Computed values

[r²SCAN] NbVP2S6 (C2): formation energy = -0.7 eV per atom
[r²SCAN] copper gold germanide CuAuGe (Pmm2): formation energy = 0.1 eV per atom
[r2SCAN+rVV10] palladium telluride Pd5Te3 (Cmcm): formation energy = -0.3 eV per atom
[r2SCAN+rVV10] beryllium antimonide BeSb2 (C2/c): formation energy = 0.0 eV per atom
[r²SCAN] yttrium boride Y7B (Pmmn): formation energy = -0.1 eV per atom
[GGA-PBEsol] monoclinic lanthanum niobate: formation energy = -3.2 eV per atom
[r²SCAN] sodium tungsten oxide Na4WO5 (C2/c): formation energy = -2.1 eV per atom
[r²SCAN] tantalum rhenium carbide TaRe4C5 (Amm2): formation energy = 0.0 eV per atom